We ran r2SCAN on r2SCAN+rVV10 geometries on the reaction Ge-Se + NH3 → Ge-NH2 + H-Se of one molecule with one Ge-Se bond in GeSe in non-crystalline form (a 2.4 Å bond chosen as representative, in a 96° Ge–Se–Ge bridge, with 2 Se and 2 Ge on the attacked Ge and 2 Ge on the leaving Se) (remark: the same calculation in r2SCAN+rVV10 missed its lab check on reaction energies; a learned potential made the glass; other bonds change too; the attacked bond doesn't fully break) and found that its reaction energy (from the free gas and the empty glass, negative if favourable) is 1.57 eV.
When the reaction GeCl2(g) → GeCl2* (addition to dangling bonds; the Ge atom bridges the two sites) at the two atoms of one dimer (bare Ge and bare Ge) on otherwise Cl-passivated Ge(001)-2×1 surface (2.56 nm² surface cell) is calculated with HSE06-D3(BJ)//r2SCAN+rVV10 (remark: not checked against measurements), the reaction energy (from the separated reactants to the product) is -1.25 eV.
When the decomposition of surface-bound CH₂CHCCH to surface-bound CHCHCCH and hydrogen adatom on Rh(100) is calculated with RPBE//rev-vdW-DF2 (remark: not checked against measurements), the reaction energy (each species adsorbed separately) is -0.03 eV.
When the reaction N2H4* → 2 NH2* on Ru(0001) precovered with 5.9 C2H5 per nm² (1.02 nm² cell) is calculated with rev-vdW-DF2 (remark: not checked against measurements), the reaction energy (each species adsorbed separately) is -1.45 eV.
We ran rev-vdW-DF2 on dissociation of adsorbed SiH₃Cl into SiH₃* and Cl* on Si-terminated TaSi₂(10-12) bearing 7.9 CH₃ per nm² (surface cell area 1.53 nm²) (remark: not checked against measurements; the surface itself rearranges; an adsorbed state may be short-lived; it may split as it lands; the layer has a lower arrangement that the search missed) and found that its reaction energy (each species adsorbed separately) is -0.75 eV.
We ran PBE0-D3(BJ) on r2SCAN+rVV10 geometries on the reaction Si-O + HCl → Si-Cl + H-O of one molecule with one Si-O bond in SiOₓ (amorphous, x = 1.5, cell formula Si₄₄O₆₆) (arithmetic mean across 2 typical bonds) (remark: the same calculation in r2SCAN+rVV10 missed its lab check on reaction energies; the glass is a bond-switching model; at some sites the attacked bond doesn't fully break) and found that its reaction energy (from the free gas and the empty glass, negative if favourable) is 1.00 eV.
We ran rev-vdW-DF2 on r2SCAN+rVV10 geometries on the reaction Y-O + HCl → Y-Cl + H-O of one molecule with one Y-O bond in Y₂O₃ in non-crystalline form (one typical reaction site, bond length 2.23 Å, first shell of the attacked Y: 6 O, of the leaving O: 4 Y at 104°, 110° and 115° to the bond) (remark: the same calculation in r2SCAN+rVV10 missed its lab check on reaction energies; a learned potential made the glass; other bonds change too; the search is unsure in glasses with a metal; the molecule falls apart with no barrier; the attacked bond doesn't fully break; counted from a lower form of the glass) and found that its reaction energy (from the free gas and the empty glass, negative if favourable) is -0.38 eV.
We ran rev-vdW-DF2//r2SCAN+rVV10 on the etch step H(g) → H (on the site's own Si), with the surface's Si-Si parted (the first reaction of H• near the Si-Si back bond of (*Si)(*SiF)SiF2; once the site has reacted with 1 F2) on Si(110), with one F on each top Si atom (1.25 nm² cell) (remark: not checked against measurements) and found that its reaction energy (from the separated reactants to the product) is -1.35 eV.
When the reaction cyclo[CCHCHCHCH]* → cyclo[CCCHCHCH]* + H* on Al-terminated D023-ZrAl3(110) is calculated with r2SCAN+rVV10//rev-vdW-DF2 (remark: not checked against measurements), the reaction energy (each species adsorbed separately) is -0.03 eV.
We ran r2SCAN+rVV10//rev-vdW-DF2 on SiH₃Cl* dissociation to SiH₂Cl* + H* on the (112) face of Si-terminated tetragonal MoSi₂ carrying 2.4 (CH₃)₃CN per nm² (surface cell area 1.65 nm²) (remark: not checked against measurements) and found that its reaction energy (each species adsorbed separately) is -1.03 eV.
When the reaction Hf-O + NH3 → Hf-NH2 + H-O of one molecule with one Hf-O bond in amorphous La2Hf2O7 (at one typical bond) is calculated with r2SCAN on r2SCAN+rVV10 geometries (remark: the same calculation in r2SCAN+rVV10 missed its lab check on reaction energies; a learned potential made the glass; the search is unsure in glasses with a metal; the attacked bond doesn't fully break), the reaction energy (from the free gas and the empty glass, negative if favourable) is 2.11 eV.
When the reaction O-Ru(C5H5)* + O3 → O-Ru(C5H5O3)* (oxidant's insertion; following O-H* + RuCp2 → O-Ru(C5H5)* + CpH; the grafted Ru is bonded to one O and one OH of the surface) on hydroxylated (101) surface of α-cristobalite SiO₂, 4.9 OH nm⁻², all single silanols (1.63 nm² surface cell) is calculated with HSE06-D3(BJ)//r2SCAN+rVV10 (remark: not checked against measurements), the reaction energy (from the separated reactants to the product) is -1.45 eV.